First-principles data

At the DFT (PBEsol) level, HfN6Re3 (P63/mcm) shows a volumetric mass density of 12.13 g cm⁻³, an energy relative to competing phases of -72 meV/atom and a density of states at the Fermi level of 0.41 per eV per atom.